First-principles data

Calculations on the Sr–H complex (Sr(Hf)–Hᵢ) in monoclinic hafnium dioxide (total spin moment of 1 μB in the -2 charge state and 0 μB in the -3 charge state) with r2SCAN (remark: one charge is never the lowest (negative U); the pair isn't bound at some charges; one vibration describes it poorly; the host also self-traps holes; such values missed their lab check) yield an emission linewidth at 0 K for hole capture by the -3 charge state of 0.45 eV.